{"formula": "slab model of the monoclinic ZrO2 (010) surface (P21/c, free-standing, 6 cation layers)", "case": "with 4 H2O taken up on each face per 27 Å² cell", "xc": "r2SCAN+rVV10", "remark": "not checked against measurements", "mean cation Bader charge in cation layer 1 (counted from the surface, mean of both faces) [e]": 2.70, "mean cation Bader charge in cation layer 2 (counted from the surface, mean of both faces) [e]": 2.67, "mean cation Bader charge in cation layer 3 (counted from the surface, mean of both faces) [e]": 2.67}
{"formula": "gaseous TaCl5(NH3)⁺", "case": "doublet, cation of: amminepentachlorotantalum", "xc": "ωB97X-D3(BJ)", "shortest Ta-Cl distance (center to ligand) [Å]": 2.229, "longest Ta-Cl distance (center to ligand) [Å]": 2.446, "Ta-N distance [Å]": 2.325, "smallest Cl-Ta-Cl angle [degrees]": 63, "largest Cl-Ta-Cl angle [degrees]": 153, "smallest Cl-Ta-N angle [degrees]": 81}
{"formula": "rutile TiO2 with 1 Ti replaced by Sn in a supercell of 8 formula units", "case": "(001) film at 0% biaxial strain, space group C2/m, the ideal rutile cell's axes a ≤ b", "xc": "DFT-LDA", "remark": "the same calculation in r2SCAN+rVV10 missed its lab check; r2SCAN+rVV10 missed a lab check of how strain shifts anatase's soft mode; undoped rutile TiO2 comes out much too soft", "soft-mode frequency along a [cm-1]": 34, "soft-mode frequency along b [cm-1]": 34, "soft-mode frequency along c [cm-1]": 93, "soft-mode share of the ionic permittivity along a": 0.69, "soft-mode share of the ionic permittivity along b": 0.69, "soft-mode share of the ionic permittivity along c": 0.53}
{"formula": "gas-phase dissociative electron attachment e⁻ + CHF2CH2 → CH2=CF2 + H⁻", "case": "parent molecule: 2,2-difluoroethyl radical", "xc": "ωB97M-V//ωB97X-D3(BJ)", "remark": "not checked against measurements", "thermochemical threshold energy at 0 K [eV]": 0.72}
{"formula": "organosilicate glass (SiCOH) with CH3/Si = 1/3 (Si30C10O55H30 model)", "case": "one CH4 molecule, at one cell's lowest site, centred 2.52 Å from the nearest atom of the undisturbed glass, closest contact H to H 2.38 Å", "xc": "rev-vdW-DF2 on r2SCAN+rVV10 geometries", "remark": "not checked against measurements; the glass is a bond-switching model", "solution energy (from the free gas, negative if bound) [eV]": -0.27}
{"formula": "clean W(110)", "case": "C atom (in C2H4O; bonded to 3 H and C, and to W of the surface) of reacted acetic acid (split into C2H4O (on W) and O (on W)), coverage 0.88 per nm²", "xc": "RPBE ΔSCF on r2SCAN+rVV10 geometries", "remark": "its lab check passed, but had no case like this; other products may be lower", "core-level C 1s binding energy (from the Fermi level, calibrated to one measured line) [eV]": 284.87}
{"formula": "gas-phase dissociation BMe(NEt2) → B(NEt2) + CH3", "xc": "B2GP-PLYP-D3(BJ)//ωB97X-D3(BJ)", "remark": "not checked against measurements", "bond dissociation energy at 0 K [eV]": 2.92}
{"formula": "non-crystalline In-Ga oxide of metal composition In:Ga = 1:5", "case": "O atom (bonded to 2 In and 2 Ga; 3.19 Å from the defect) at an O vacancy (charge 0; the missing O was bonded to 3 Ga; nearest metals Ga at 1.4 Å, Ga at 1.5 Å, Ga at 2.3 Å, Ga at 2.7 Å and Ga at 3.4 Å)", "xc": "r²SCAN", "remark": "not checked against measurements; a learned potential made the glass; includes a lasting rearrangement of the glass; with the core hole its sign may differ", "initial-state O 1s binding-energy shift (relative to its element's mean in the defect-free film) [eV]": 0.11, "initial-state O 1s binding-energy shift (relative to the same atom without the defect) [eV]": 0.02}
{"formula": "Be_Zn at the 180° (21-30) domain wall in wurtzite ZnO", "case": "an IDB* with a kink every 2½ cells, whose step moves those kinks, charge 0, one defect per 89 Å² of wall", "xc": "r2SCAN on r2SCAN+rVV10 geometries", "remark": "not checked against measurements", "binding energy to the wall (positive if they attract) [eV]": 0.095, "size of its energy difference between the two domains [eV]": 0.000}
{"formula": "SiBr3CH3 adsorbate on the Si termination of TiSi(210) (axis convention b < c < a)", "xc": "optB88-vdW//rev-vdW-DF2", "remark": "the same calculation in rev-vdW-DF2 missed its lab check on binding energies", "harmonic free energy of adsorption at 10 Pa (200 °C) [eV]": 0.41, "harmonic free energy of adsorption at 10 Pa (300 °C) [eV]": 0.67, "harmonic free energy of adsorption at 10 Pa (400 °C) [eV]": 0.92}
{"formula": "gas-phase reaction Si(CH3)3(OCH3) + Si(NH2)(OSiH3)3 → Si(CH3)3(NHSi(OSiH3)3) + CH3OH", "case": "second reactant: a molecular model of an amino group on oxide; surface modeled: silicon oxynitride", "xc": "PW6B95-D3(BJ)//ωB97X-D3(BJ)", "remark": "not checked against measurements", "reaction enthalpy at 298 K [kJ/mol]": 26.5}
{"formula": "gas-phase dissociation IrMe(CO)3⁻ → IrMe(CO)2⁻ + CO", "xc": "ωB97M-V//ωB97X-D3(BJ)", "remark": "not checked against measurements", "dissociation energy at 0 K [eV]": 1.43}
{"formula": "tetragonal (P42/nmc) HfO2 with La on 6.25% of the cation sites and compensating vacancies on 1.56% of the O sites", "case": "clamped to the polar phase's (111) plane at -2% biaxial strain, in its own lowest orientation, one quasi-random Hf30La2O63 cell", "xc": "r2SCAN+rVV10", "remark": "the tetragonal cell is distorted, and is tetragonal only on average", "volume per cation site [Å³]": 33.31, "mean in-plane stress (positive if tensile) [GPa]": -3.7}
{"formula": "non-crystalline In-Ga oxide of metal composition In:Ga = 2:1", "case": "In atom (bonded to 6 O at 2.12 to 2.24 Å), defect-free, quenched sample 2", "xc": "LAK on r2SCAN geometries", "remark": "such values missed their lab check, which had only other elements; a learned potential made the glass; the sign means little, as η is near 1", "quadrupole coupling C_Q of ¹¹⁵In [MHz]": 135}
{"formula": "CuAl", "sg": "C2/m", "case": "(1 1 0)-oriented surface, outer planes as cut: Cu/Al/Cu/Al at depths of 0.0/0.2/0.6/1.0 Å, axes: 12.1 × 4.1 × 6.9 Å", "xc": "rev-vdW-DF2", "remark": "not checked against measurements", "work function [eV]": 4.68}
{"formula": "rearranged form of bare monoclinic HfO2(001)", "case": "recoil ejection of Hf from the surface, kick along the outward normal to the Hf atom, which has 5 Hf-O bonds to the surface and lies 0.92 Å below the highest atom, 1.06 nm² cell at 0 K, one trajectory after a recoil of 15.09 eV", "xc": "r2SCAN molecular dynamics", "remark": "may be off, as the trajectory didn't conserve energy well", "gain in potential energy (at 136.87 fs) [eV]": 10.80, "gain in potential energy (at 174.1 fs) [eV]": 11.41, "gain in potential energy (at 217.67 fs) [eV]": 11.63}
{"formula": "polar dissociation of an isolated SiCl2(SH) molecule to SiCl2⁺ and SH⁻ by electron impact", "xc": "CCSD(T)//ωB97X-D3(BJ)", "remark": "not checked against measurements", "thermochemical threshold energy at 0 K [eV]": 9.34}
{"formula": "product-complex minimum on the gas-phase potential energy surface for the protolysis InF3 + HI → InF2I + HF", "case": "singlet", "xc": "ωB97X-D3(BJ)", "entropy at 298 K and 1 bar relative to the separated reactants [J/(mol K)]": -122.1, "F-H distance (additional bond between the two reactants) [Å]": 1.53, "F-H Mayer bond order (additional bond between the two reactants)": 0.16, "total Hirshfeld charge on the first reactant's atoms [e]": -0.10}
{"formula": "surface reaction AlFI* → AlI* + F* on the Al-terminated γ-TiAl(110) surface", "xc": "harmonic transition-state theory on optB88-vdW//rev-vdW-DF2", "remark": "the same calculation in rev-vdW-DF2 missed its lab check on barriers", "log10 of the forward rate constant in s⁻¹ (200 °C)": 7.3, "log10 of the forward rate constant in s⁻¹ (300 °C)": 8.3, "log10 of the forward rate constant in s⁻¹ (400 °C)": 9.0, "log10 of the backward rate constant in s⁻¹ (300 °C, per site at unit coverages)": 11.0}
{"formula": "model structure 2 for the SiO2-on-Si(001) system", "case": "Si dangling bond (backed by three Si, a model of the Pb1 centre) (charge 0; spin moment 1 μB; 1.1 Å into the Si from the interface; nearest its centre are Si at 0.0 Å, Si at 2.3 Å and Si at 2.3 Å) in a stack", "xc": "PBEsol on HSE06 geometries", "remark": "atoms' shifts narrowly missed their lab check; one small model of the interface", "initial-state O 1s binding-energy shift caused by the defect (mean over 3 atoms 3.4 Å from the defect's centre) [eV]": -0.02, "initial-state Si 2p binding-energy shift caused by the defect (one atom 3.5 Å from the defect's centre) [eV]": 0.08, "initial-state Si 2p binding-energy shift caused by the defect (one atom 3.6 Å from the defect's centre) [eV]": 0.02, "initial-state O 1s binding-energy shift caused by the defect (one atom 3.7 Å from the defect's centre) [eV]": 0.00, "initial-state Si 2p binding-energy shift caused by the defect (one atom 3.8 Å from the defect's centre) [eV]": -0.02, "initial-state Si 2p binding-energy shift caused by the defect (mean over 4 atoms 4.0 Å from the defect's centre) [eV]": 0.01}
{"formula": "F⁻ + SnF(NH2)2⁺ ion-pair channel of gas-phase SnF2(NH2)2 under electron impact", "xc": "r2SCAN-D4//ωB97X-D3(BJ)", "remark": "not checked against measurements", "thermochemical threshold energy at 0 K [eV]": 9.17}
{"formula": "CaAuIn2", "sg": "Cmcm", "case": "r2SCAN structure, axes a < c < b", "xc": "HSE06 + Boltzmann transport with a constant mean free path", "remark": "the same calculation in r2SCAN missed its lab check", "apparent carrier density from the size of the mean Hall coefficient at 295 K [×10²² cm⁻³]": 6.97, "Hall mobility at 295 K per nm of mean free path [cm²/(V s)]": 0.441}
{"formula": "O2(a) → 2 O(a), CoSi2(110), Co/Si termination", "xc": "r2SCAN+rVV10//rev-vdW-DF2", "remark": "not checked against measurements", "reaction energy (each species adsorbed separately) [eV]": -4.61}
{"formula": "amorphous InGaZnO4 (cooled at 270 K/ps)", "case": "Zn atom (bonded to 4 O; 3.01 Å from the defect) at interstitial H (charge -1; as a hydroxyl; nearest metals Zn at 2.4 Å, Zn at 2.4 Å, In at 2.5 Å, Ga at 2.6 Å and In at 2.6 Å)", "xc": "HSE06 on r2SCAN geometries", "remark": "such values missed their lab check; a learned potential made the glass; metals trap two of the electrons, and in HSE06 such forms are almost never as stable as charge +1", "quadrupole coupling C_Q of ⁶⁷Zn [MHz]": 25.8}